Compound; Space group; Case; Functional; Remark; Result
K3PO4; #59; -; DFT-PBE; -; magnetic moment 0.00 μB per atom
UHf3N4; #139; -; DFT (r2SCAN); -; "mass density 14.03 g/cm³; E_compound − E_competing phases 102 meV/atom; cohesion energy 7.22 eV per atom; DOS(E_F) 0.49 per eV per atom"
Mn2RuGe; #123; -; DFT (r2SCAN); -; "mass density 8.55 g/cm³; cohesion energy 4.38 eV per atom; DOS(E_F) 0.681 per eV per atom"
GaAl2CrO6; #36; -; r²SCAN+U; -; E_form -2.78 eV per atom
K2PtO2; #71; -; hybrid DFT (HSE06); -; computed bandgap energy 3.60 eV
TlLaOSe; P-3m1; -; DFT (r2SCAN); -; atomic volume 25.6 A^3/atom
Tl2Ti(BO3)2; #148; no spin; r²SCAN+rVV10; -; "mass density 6.20 g/cm³; cohesion energy 5.93 eV per atom"
AsH3; #146; -; rev-vdW-DF2; -; magnetic moment 0.00 μB per atom
ZnMnS2; #115; -; DFT (r2SCAN); -; "mass density 3.75 g/cm³; E_compound − E_competing phases 10 meV/atom; cohesion energy 3.69 eV per atom"
KAlSe2; I4/mcm; -; DFT-PBE; -; "mass density 3.42 g/cm³; cohesion energy 3.51 eV per atom"
Pr5Th3S6; R-3m; -; r²SCAN+rVV10; 4f moments left out; magnetic moment 0.15 μB per atom
Hf2Fe2In; #127; -; DFT (r2SCAN); -; "largest site-resolved magnetic moment 2.20 μB; spontaneous magnetization 0.46 T; abs(P(E_F)) 10 %; magnetic energy difference ΔE = E_other − E_FM (lowest-energy other order) 13 meV per magnetic atom"
AuCrSe2; P63/mmc; -; DFT (r2SCAN); -; "largest altermagnetic band splitting 0.06 eV; altermagnetic (AM) stabilisation energy ΔE = min(E_non-AM) − min(E_AM) 2.9 meV per magnetic atom"
Be3B2O3N2; #36; -; DFT-PBE; -; magnetic moment 0.00 μB per atom
MnZnSb; #11; -; DFT (r2SCAN); -; E_form -0.13 eV per atom
CdZnS2; I-42d; -; DFT (r2SCAN); -; r2SCAN electronic dielectric constant 5.51